First-principles data

- CdMg2O3 (P-3m1): fully quasi-harmonic phonons in HSE06 (with r2SCAN's k-mesh correction) full-QHA orientation-averaged linear expansion coefficient α_L at 300 K with the HSE06 hybrid functional 12.8 ppm/K